DFT results

TaNb$_{12}$Al$_3$ in Pmmm, #47
functional: the Boltzmann equation for a metal (on r2SCAN's electron-phonon coupling, with PBEsol's spin-orbit correction)
conduction-electron mean free path at 300 K calculated with r2SCAN plus any correction for spin-orbit interaction: 1.0 nm
electron-phonon resistivity ρ$_e$-ph at T = 300 K: 173.40 μΩ-cm
300 K resistivity of 8-nm-wide square nanowires from r2SCAN, corrected for spin-orbit interaction where applicable: 170.6 μΩ-cm
Drude relaxation time at 300 K (r2SCAN, with any spin-orbit correction): 3.4 fs
resistivity along the most resistive direction divided by that along the least resistive (r²SCAN, any spin-orbit correction included): 1.16
ρ$_{ph}$(300 K) along the best-conducting direction (r2SCAN, SOC-corrected where applicable): 160.56 μΩ-cm

BeZnGe$_2$Sb$_4$ in I$\bar{4}$2m, #121
functional: HSEsol
net magnetic moment μ: 0.00 Bohr magnetons per atom

SrP$_2$ in P2$_1$/c, #14
functional: a photodiode's simulation (drift-diffusion, with HSE06's gap and carriers and r2SCAN+rVV10's spectrum)
remark: for evenly absorbed light, since the calculation absorbs none
photodiode f$_{3dB}$: 7.55 GHz
J$_{sat}$: 3410.8 A/cm²

Sc$_2$TeS$_2$ in Immm, #71
functional: r2SCAN, harmonic
lowest zone-center optical phonon frequency from r2SCAN (imaginary modes shown as negative): 55 cm-1
highest q = 0 phonon frequency from the analytic part of the r2SCAN dynamical matrix: 330 cm-1
lowest cell-doubling phonon frequency (r2SCAN, negative if imaginary): 25 cm-1
frequency of the leading phonon instability in r²SCAN (negative, 0 if no mode is unstable): 0 cm-1
highest phonon frequency calculated with r2SCAN: 407 cm-1
average phonon frequency ⟨ω⟩ calculated with r2SCAN: 193 cm-1

Pt4B in P4/nmm
functional: DFT-r2SCAN
formation energy per atom: -0.13 eV atom⁻¹

beta-tantalum oxynitride in P2$_1$/c, #14, (112) facet
functional: DFT-r2SCAN
specific surface energy: 1.69 J/m2

TlMo$_6$O$_{17}$ in P$\bar{3}$m1, #164
functional: r2SCAN, from the optical spectrum
free-carrier plasma frequency ω$_p$: 2.38 eV

Ba$_3$Zn$_2$P$_4$ in C2/m, #12
functional: r2SCAN+rVV10
formation energy per atom: -1.03 eV atom⁻¹

NiV$_4$(PO$_4$)$_6$ in P$\bar{1}$, #2
functional: r2SCAN+U
G-modulus: 66 GPa
modulus of elasticity: 164 GPa

Bi4Ta2O11 in P-1
functional: DFT-HSE06
theoretical E$_g$^dir: 4.14 eV
theoretical E$_g$^SOC: 3.76 eV
mass density: 9.16 g/cc
signed distance to the hull of all other phases (positive above): -1 meV/atom
experimental value: Bi4Ta2O11 (phase not stated): density 9.306 g/cm³ (from XRD lattice parameters)

PtSe in P42/mmc
functional: DFT-HSE06
theoretical E$_g$^dir: 1.26 eV
theoretical E$_g$^SOC: 1.07 eV

Fe$_8$Al$_3$ in R$\bar{3}$m, #166
functional: DFT-PBEsol
average phonon-limited current spin polarization: 75 %
highest spin polarisation of the phonon-limited conductivity along any direction: 78 %
magnitude of the mean spin polarization P of the phonon-limited conductivity: 75 %
smallest principal value of the phonon-limited resistivity tensor at 300 K: 16.22 μΩ-cm

Hg$_3$ZnSe$_4$ in I$\bar{4}$2m, #121, (102) facet
functional: r2SCAN+rVV10
specific surface energy: 0.36 J/m2

Ag$_2$MoCl$_6$ in R$\bar{3}$, #148
functional: HSE06 with spin-orbit coupling where it matters, at 300 K
remark: without spin-orbit coupling
m*$_{DOS}$,e (HSE06): 1.23 mₑ

Li$_4$Fe$_2$Si$_3$O$_{10}$ in C2/c, #15
functional: r2SCAN+U
formation energy per atom: -2.57 eV atom⁻¹

yttrium hafnate pyrochlore, (110) facet
functional: DFT-r2SCAN
specific surface energy: 1.45 J/m2

double perovskite Mn$_2$CrSbO$_6$
functional: DFT-HSE06
theoretical E$_g$^dir: 3.57 eV

Ba$_2$Bi$_3$ in Immm, #71, (011) facet
functional: r2SCAN+rVV10
vacuum work function: 3.29 eV

Na$_2$ZnSi$_2$O$_6$ in C2/c, #15
functional: DFT-HSE06
theoretical bandgap: 5.53 eV

beta-Pd$_2$As
functional: r2SCAN, intrinsic part, bands filled at 300 K
unconventional spin Hall conductivity (r²SCAN, spin polarisation along the spin flow): 11 ħ/e S/cm
σ$_{SH}$ (r2SCAN): 414 ħ/e S/cm

β-hafnium molybdate in C2/c, #15, gap: HSE06, wavelength: 589, thickness: 500
functional: r2SCAN with independent particles and HSE06's gap, at 589 nm
refractive index at 589 nm (for photon energies below the direct gap): 2.227
refractive-index anisotropy Δn at 589 nm (when below the direct energy gap): 0.171

La2PtCu3 in Imm2, gap: HSE06, wavelength: 193, period: 100, width: 30, height: 150
functional: PBEsol, with independent particles
real part of the film's complex refractive index at 193 nm: 1.10
k$_{film}$(193 nm): 1.80

Ba3SrMg2Te2O12 in R3m
functional: DFT-r2SCAN
average volume per atom: 13.2 Å^3/atom

Sc$_3$Pt$_4$In in Pmma, #51, (001) facet
functional: DFT-r2SCAN
specific surface energy: 1.19 J/m2

MoNi3 in Pmmn
functional: DFT-PBEsol
net magnetic moment μ: 0.00 Bohr magnetons per atom

KV$_3$O$_7$ in C2/m, #12
functional: r2SCAN, with HSE06's ε∞
frequency of the highest optical mode at the Γ point (LO–TO splitting included): 1052 cm-1

NaCaTiTaO$_6$ in P2$_1$, #4
functional: DFT-r2SCAN
formation energy per atom: -3.17 eV atom⁻¹

magnesium indium oxide (MgIn$_2$O$_4$) in P4$_1$22, #91
functional: DFT-HSE06
theoretical bandgap: 3.05 eV

Ag2HgO2 in P43212
functional: HSE06, of the electrons alone, at long wavelengths
double refraction: 0.254
optical index n: 2.353

Ba$_2$(CN$_2$)F$_2$ in Cmce, #64, temperature: 900, bands: hse06, carriers: holes, doping: 19
functional: AMSET without the carriers' screening of phonons (r2SCAN's bands fitted to HSE06's, with spin-orbit coupling)
p-type carrier mobility at 900 K computed with AMSET: 0.0 cm²/Vs
AMSET-calculated p-type mobility at 900 K along the axis with the second-highest mobility: 0.0 cm²/Vs
ratio of POP to total scattering rate for holes in the pristine crystal at T = 900 K: 96 %
inverse hole lifetime due to polar phonons in the impurity-free crystal at 900 K: 2267.3 per ps
AMSET carrier mobility at a p-type doping level of 10¹⁹ cm⁻³ and T = 900 K: 0.0 cm²/Vs
p-type conductivity at p = 10¹⁹ cm⁻³ and 900 K (AMSET): 0.00 S/cm

Sr2Bi2Te5 in P-3m1
functional: r2SCAN+rVV10
average volume per atom: 36.0 Å^3/atom

Li2PbGeS4 in I-42m
functional: DFT-r2SCAN
formation energy per atom: -0.95 eV atom⁻¹